DFT results

crystal  system  functional  Bader charge of the Er atom (defect charge +1) [e]
Al2MgO4 spinel  substitutional erbium impurity at the magnesium site (Er_Mg)  r²SCAN  2.15